Co₂Ni (Cmcm) by r2SCAN -> field gradient Vzz (Co) -0.56 ×10²¹ V/m², field gradient's asymmetry (Co) 0.46, quadrupole coupling size (Co) 5.69 MHz, highest NQR line (Co) 1.19 MHz, field gradient Vzz (Ni) -0.30 ×10²¹ V/m², field gradient's asymmetry (Ni) 0.85
HfZr₂Co₄As₄ (Pm) by r2SCAN -> field gradient Vzz (Hf) 7.20 ×10²¹ V/m², field gradient's asymmetry (Hf) 0.63, quadrupole coupling size (Hf) 587 MHz, highest NQR line (Hf) 120 MHz
NbPd₉Bi₂ (P4/mmm) by r2SCAN -> field gradient Vzz (Nb) 1.17 ×10²¹ V/m², field gradient's asymmetry (Nb) 0.00, quadrupole coupling size (Nb) 9.02 MHz, highest NQR line (Nb) 1.50 MHz, field gradient Vzz (Bi) -2.40 ×10²¹ V/m², field gradient's asymmetry (Bi) 0.00
Y₃Mg₃PdSi₂ (P6̄2m) by r2SCAN -> field gradient Vzz (Y) -2.68 ×10²¹ V/m², field gradient's asymmetry (Y) 0.06, field gradient Vzz (Mg) 0.90 ×10²¹ V/m², field gradient's asymmetry (Mg) 0.80, quadrupole coupling size (Mg) 4.35 MHz, highest NQR line (Mg) 1.19 MHz